First-principles data

| crystal | case | method | remark | electronic part (gas phase) of the Gibbs activation barrier at 25 °C [kJ/mol] | continuum solvation component of the Gibbs free energy barrier at 25 °C [kJ/mol] | zero-point energy contribution to the Gibbs free energy of activation at 25 °C [kJ/mol] | thermal enthalpy contribution to the Gibbs free energy of activation at 25 °C [kJ/mol] | entropy term (-TΔS) of the free energy barrier at 25 °C [kJ/mol] |
|---|---|---|---|---|---|---|---|---|
| the aqueous cleavage of the Si-Si bond of SiH2(OH)-Si(SiH3)3 (a cluster model of silicon) by HF | 3 further explicit waters, etchant at 1 mol/L, associative path | ωB97M-V/SMD//B3LYP-D4 | this method missed its lab check | 8.8 | -19.1 | 6.0 | -3.3 | 60.2 |
| aqueous oxidation of the Si-Si bond of Si(BH3⁻)(SiH3)(OH)-SiH3 (a cluster model of silicon with boron) by HO2⁻ | stepwise oxidation mechanism, 3 additional explicit waters, etchant concentration 1 mol/L | ωB97M-V/SMD//B3LYP-D4 | this method missed its lab check; continuum solvation is poor at so high a charge | 177.0 | -176.5 | 6.0 | -0.2 | 53.5 |
| hydrolytic cleavage of the Ge-Ge bond of Ge(GeH3)2(OH)-GeH3 in liquid water (cluster model for Ge) | extra explicit H2O: 3, medium: pure water, mechanism: direct with no adduct | ωB97M-V/SMD//B3LYP-D4 | this method missed its lab check; rough, as its top isn't a saddle; ωB97M-V's barriers for Ge and SiGe are far above those from measured etch rates | 153.2 | -55.4 | -0.8 | -0.8 | 46.3 |
| B–O bond cleavage in the borosilicate glass cluster model [B(OH)F2-OSiH3]⁻ by OH⁻ in aqueous solution | 1 M etchant, +3 explicit H2O, dissociative route | ωB97M-V/SMD//B3LYP-D4 | this method missed its lab check; continuum solvation is poor at so high a charge | 259.0 | -235.4 | 12.9 | -2.8 | 58.4 |
| aqueous oxidation of the Si-C bond of Si(OH)3-CH3 (a cluster model of a low-k organosilicate) by H2O2 with F⁻ | 3 extra waters included explicitly, relative to the preassociated etchant at 1 M, multistep oxidation path | ωB97M-V/SMD//B3LYP-D4 | this method missed its lab check; probably too high, as this functional overestimates saddles with a long O-O bond | 57.2 | 59.7 | -0.8 | -0.1 | 50.7 |
| aqueous cleavage of the Si-O bond of Si(C2H5)(OH)2-OSiH3 (a cluster model of a low-k film or a silane's monolayer) by HF | 3 extra explicit H2O, [etchant] = 1 M, associative pathway | ωB97M-V/SMD//B3LYP-D4 | this method missed its lab check | -19.8 | 13.4 | 18.9 | -4.5 | 62.2 |
| the aqueous cleavage of the Si-O bond of Si(CH3)3-OSiH3 (a cluster model of a low-k organosilicate) by HF | 3 further explicit waters, etchant at 1 mol/L, associative path | ωB97M-V/SMD//B3LYP-D4 | this method missed its lab check | 82.8 | -39.5 | 9.9 | -1.0 | 54.1 |
| aqueous cleavage of the Si-Si bond of SiH3-SiH3 (a cluster model of silicon) by OH⁻ with N(CH3)4⁺ | with 3 extra water molecules treated explicitly, 1 mol L⁻¹ preassembled etchant, via an associative pathway | ωB97M-V/SMD//B3LYP-D4 | this method missed its lab check | -63.4 | 40.1 | 12.3 | -2.8 | 55.3 |